Computed values

1. pristine cobalt (0001) substrate, surface Co atom (bonded to 9 Co, and to N of the adsorbate; 0.3 Å above the adsorbate-free surface's top heavy atom) beside intact adsorbed NMe3, coverage 1.19 per nm²: PBEsol ΔSCF on r2SCAN+rVV10 geometries (remark: its lab check passed, but had no case like this; about the mean of a spin-split line) core-level Co 2p3/2 binding-energy shift (relative to the substrate's own line) -0.15 eV
2. bare CoSi2(111), ending in a Si-Co-Si trilayer, Co atom (bonded to 4 C and Co) of intact adsorbed Co2(CO)8, coverage 0.91 per nm²: PBEsol ΔSCF on r2SCAN+rVV10 geometries (remark: not checked against measurements; at best metastable, as a reacted form is lower; a charge-transfer final state, so the main line may lie higher; less sure for a transition metal in a compound) core-level Co 2p3/2 binding-energy shift (relative to Co bonded to 5 C and Co in gaseous Co2(CO)8, after adding the adsorbate-free surface's work function) -1.64 eV